First-principles data

| compound | space group | theory | enthalpy of mixing ΔH_mix from the R-3m end members LaH2Br and LaH2Cl [meV atom⁻¹] |
|---|---|---|---|
| La4H8BrCl3 | Pm | HSE06+D3 | 0.391 |